Computed values

Formula	Space group	Case	Theory	Remark	Result
reactant complex of the gas-phase abstraction Cu(iPr-amd) + Cl → Cu(CH3CH(CH3)NC(CH2)NCH(CH3)CH3) + HCl	-	doublet; iPr-amd: N,N'-diisopropylacetamidinate	PW6B95-D3(BJ)//ωB97X-D3(BJ)	not checked against measurements	H_rel (298 K, separated reactants as zero) -331.8 kJ mol⁻¹
elementary step SiH₄(ads) + Br(ads) → SiH₃(ads) + HBr(ads) on tetragonal MoSi₂(112) (Si termination) precovered with 6.5 Br nm⁻²	-	surface cell area 1.24 nm²	rev-vdW-DF2	this method missed its lab check on clean surfaces' barriers; the surface itself rearranges; the layer has a lower arrangement that the search missed; the layer rearranges into a higher form than its reference, and a lower one may exist	barrier height from the separately adsorbed reactants 2.07 eV
InAs	F4̄3m	strained along the (100) plane normal, no lateral cell relaxation	DFT (r2SCAN)	on a k-mesh that may miss the band edges	calculated band gap at 0% tensile strain 0.00 eV; calculated band gap at 1.2% tensile strain 0.00 eV; calculated band gap at 3% tensile strain 0.00 eV; calculated band gap at 6% tensile strain 0.00 eV; calculated band gap at 9% tensile strain 0.00 eV; calculated band gap at 12% tensile strain 0.00 eV
In on Zr's site in amorphous ZrB2	-	mean over sites	DFT (r2SCAN)	not checked against measurements; a learned potential made the glass	substitutional energy with respect to bulk indium and bulk zirconium 3.27 eV
alpha-Al₂O₃	R3̄c	germanium–zirconium defect pair (Ge(Al)–Zr(Al)), defect charge -1, electron spin 1/2, point symmetry ~C3	PBEsol on HSE06 geometries	-	total aluminum spin population 0.03 electrons; total germanium spin population 0.38 electrons; total oxygen spin population 0.40 electrons; total zirconium spin population 0.19 electrons
diffusion of the interstitial H along the coincidence interface of Al3Sc(111) with two sheets of graphene	-	supercell with 3:16 surface unit cells, rotation angle 30°, in-plane strains in graphene of 1.8% and 1.8%	rev-vdW-DF2	the same calculation in r2SCAN missed its lab check; an idealized interface	point-defect segregation energy from bulk Al₃Sc (negative if exothermic) -1.10 eV
nitrogen on the silicon site near the Si₄O₅N₂/silicon(001) interface	-	distance from interface 1 into the Si: 2.1 Å	DFT (r2SCAN)	one site in one model; includes a wider rearrangement of the stack; the same calculation in HSE06 missed its lab check	thermodynamic transition level ε(+1/0) relative to the Si valence band maximum 0.70 eV
Si dangling bond with N_3 back-bonding and an added F, near the Si₃N₄/GaN interface on the polar faces	-	1.0 Å deep in a-Si₃N₄ on N-face GaN (0001̄), interface 2	hybrid DFT (HSE06)	one site in one model; a metastable level; the glass itself may hold the carrier; a lower structure may be missing; the carrier is trapped on other atoms nearby; this method missed its lab check	Et − Ev (+1/0), GaN 0.61 eV
gaseous AlCl2(Me-amd)	-	name: dichloro(N,N'-dimethylacetamidinato)aluminium	binary-encounter-Bethe (BEB) theory on G0W0 levels//ωB97X-D3(BJ)	not checked against measurements	total electron ionization cross section at 70 eV 24.4 Å²; total electron ionization cross section at 100 eV 23.6 Å²; total electron ionization cross section at 200 eV 18.5 Å²; total electron ionization cross section at 500 eV 10.7 Å²; total electron ionization cross section at 1000 eV 6.46 Å²
P-site-doped GaP (F-43m) with 7.7×10²⁰ Se atoms per cm³ (3.12% of that sublattice)	-	regularly spaced neutral dopants, constrained to the pristine r2SCAN cell, no SO coupling	HSE06 on r²SCAN geometries	not checked against measurements	energy of the lowest split conduction-band-edge level in the doped crystal relative to the undoped edge -0.094 eV; unfolded spectral weight of the lowest component of the split conduction band minimum 83 %; E(2nd-lowest split CBM level, doped) − E_CBM(undoped) 0.207 eV; spectral weight of the second-lowest level of the split conduction band edge 10 %
pristine anatase TiO₂(101)	-	Cl atom (bonded to Mo, and to Ti of the surface; Cl-Mo 2.43 Å, Cl-surface Ti 2.65 Å) of intact adsorbed MoOCl4, at a coverage of 0.86/nm²	r²SCAN+rVV10	partly dissociated, with a bond stretched by over 18%; at best metastable, as a reacted form is lower	height relative to the topmost heavy atom of the surface before adsorption 1.6 Å
gaseous InBr3(OMe2)	-	name: tribromo(dimethyl ether)indium	binary-encounter-Bethe (BEB) theory on G0W0 levels//ωB97X-D3(BJ)	not checked against measurements	total electron ionization cross section at 100 eV 23.2 Å²; total electron ionization cross section at 200 eV 18.2 Å²; total electron ionization cross section at 500 eV 10.6 Å²; total electron ionization cross section at 1000 eV 6.46 Å²
a single Bi adatom at an A step (with a square microfacet) of Co(0001)	-	-	transition-state theory on RPBE	the same calculation in r2SCAN+rVV10 missed its lab check on barriers	hopping rate per path along the step edge, at its foot, at 25 °C 6.9e+07 s⁻¹; hopping rate per path along the step edge, at its foot, at 100 °C 5.1e+08 s⁻¹; hopping rate per path along the step edge, at its foot, at 250 °C 5.1e+09 s⁻¹; hopping rate per path along the step edge, at its foot, at 400 °C 1.8e+10 s⁻¹
aqueous InF₂(H₂O)-OIn(OH)₂(H₂O) + HF₂⁻ reaction (In–O cleavage, In₂O₃ cluster model)	-	microsolvated by 3 extra waters, 1 mol/L etchant, metal binds the entering ligand first	PBE0-D3(BJ)/SMD//B3LYP-D4	this method missed its lab check; includes the metal's uptake of water; the metal may hold too few waters; forms with a further bridge, which can be much lower, were left out	relative Gibbs energy of TS4 (In-O bond breaking, 25 °C, separated reactants set to zero) -31.6 kJ mol⁻¹
rhombohedral YOF	R-3m	Cd on Y's site	hybrid DFT (HSE06)	the carriers may be the host's own; a charge may not be stable; the host's gap may be too narrow; not checked against measurements	(−/3−) defect level above the top of the valence band 6.17 eV; (−/3−) defect level below the bottom of the conduction band 0.47 eV
In-site-doped InAs (F-43m) with 5.6×10²⁰ Hg atoms per cm³ (3.12% of that sublattice)	-	non-SOC calculation, ordered array of charge-neutral dopants, undoped r2SCAN+rVV10 cell parameters	LAK on r²SCAN geometries	not checked against measurements	number of free holes per dopant atom 1
Si(111) whose top-layer Si atoms each carry one F	-	etch step (*Si)3SiF + Br(g) → (*Si)2SiBrF + *Si• (Br• breaking the Si-Si back bond), 1.15 nm² surface cell	RPBE//r²SCAN+rVV10	not checked against measurements; its electronic state is in doubt; without the halogen atom's spin-orbit coupling	ΔE_rxn (separated reactants → product) -0.49 eV
V₂AlC	P6₃/mmc	niobium diffusing by the vacancy mechanism, occupying the Al lattice site, associated with a missing Al atom	RPBE on r²SCAN geometries	not checked against measurements; activation energies built on it missed their lab check	migration barrier within the (001) plane 1.05 eV; maximum saddle-point energy of the dopant-moving jumps, with the lowest dopant–vacancy pair as zero 1.05 eV
Y interstitial in hydrogenated amorphous silicon carbonitride (a-SiCN:H, 21 at.% H)	-	net charge +2, mean of per-cell minimum-energy sites	DFT (r2SCAN)	the glass is a bond-switching model; the guest binds to a flaw of the glass in some cells; charge or spin leaves the guest in some cells	QTAIM charge of Y 2.01 e; M_tot 1 Bohr magnetons
(100)-oriented MgO with a clean surface	-	ligand transfer O* + Hacnac → O-H* + acnac* (acnac = 4-iminopent-2-en-2-olate), which hands acnac to a top Mg atom (originally bonded to 5 O), 1.41 nm² surface cell	transition-state theory on ωB97M-V//r²SCAN+rVV10	not checked against measurements; the ligand ends on another atom	log10 k_ads→TS (s⁻¹) at 150 °C, adsorbed state as reactant 8.4; log10 k_ads→TS (s⁻¹) at 250 °C, adsorbed state as reactant 9.2; log10 k_ads→TS (s⁻¹) at 350 °C, adsorbed state as reactant 9.8
AlN(101̄0) surface with each top-layer Al capped by one OH and each top-layer N by one H	-	those unreacted N-H bonds that were held in place (5 per cell) around the step O-H* + HfCl4 → O-HfCl3* + HCl, cell area 0.9 nm²	finite-field PBEsol	not checked against measurements; each bond is taken as a local mode	total IR intensity of their stretching modes before the reaction step (electric field normal to the surface) 103 km/mol
α-cristobalite SiO2(101) with 4.9 single silanols per nm²	-	V atom (in C4H13N2OV; bonded to 2 N and O, and to O of the surface) of the adsorbed product of the step O-V(NMe2)3* + H2O → O-V(NMe2)2(OH)* + HNMe2 (earlier: V(NMe2)4 binds at O-H and loses NMe2 as HNMe2), coverage 0.61 per nm²	r²SCAN+rVV10	the product may have lower forms	vanadium–nitrogen bond length 1.82 Å; vanadium–oxygen bond length 1.89 Å; V(adsorbate)-O(surface) bond distance 1.81 Å; height relative to the topmost heavy atom of the surface before adsorption 1.3 Å
amorphous In-Ga-Zn-O (In:Ga:Zn = 1:3:6)	-	O atom (bonded to 2 Ga and 1 Zn; 3.83 Å from the defect) at interstitial H (charge -1; as H on metal; nearest metals Zn at 1.6 Å, Zn at 1.8 Å, Zn at 2.6 Å, Ga at 2.9 Å and Ga at 3.4 Å)	DFT (r2SCAN)	not checked against measurements; a learned potential made the glass; usually not the lowest form at this charge; includes a lasting rearrangement of the glass; without the cell's charged background, about 0.2 eV higher per unit of positive charge; with the core hole its sign may differ	initial-state O 1s core-level binding energy shift relative to the O average in the defect-free film 0.37 eV; initial-state O 1s core-level binding energy shift relative to the same atom in the defect-free structure 0.13 eV
pristine (001) facet of m-HfO₂	-	surface Hf atom (bonded to 5 O, and to Cl of the adsorbate; 0.9 Å below the adsorbate-free surface's top heavy atom; Hf-O 1.93 to 2.18 Å, Hf-adsorbate Cl 2.79 Å) beside reacted Si2Cl6 (split into Cl4Si2 (on O) and 2 × Cl (on Hf)), at a coverage of 0.95/nm²	HSE06 ΔSCF on r²SCAN+rVV10 geometries	its lab check passed, but had no case like this; the surface is metastable, as it has a lower form; its calibration, in a metal, may not carry over; other products may be lower; less sure for a transition metal in a compound	BE(Hf 4f7/2) relative to E_vac of the surface prior to adsorption (single-line experimental calibration) 22.30 eV